Computed values

Compound, System, Method, Remark, "Ir 4f7/2 core-level binding energy (CLBE, Fermi-level reference, aligned to one measured peak) [eV]", Ir 4f7/2 binding energy shift relative to the substrate peak [eV], Ir 4f7/2 BE shift from the substrate line (initial-state part only) [eV], Ir 4f7/2 final-state shift vs. the substrate line [eV]
pristine iridium (111) substrate, "surface Ir atom (bonded to H and 9 Ir, and to Si of the adsorbate; 0.2 Å above the adsorbate-free surface's top heavy atom) beside reacted SiH2 (split into SiH (on Ir) and H (on Ir)), surface coverage 0.98 nm⁻²", r2SCAN ΔSCF on r2SCAN+rVV10 geometries, "its lab check passed, but had no case like this; other products may be lower", 60.74, -0.07, -0.32, 0.25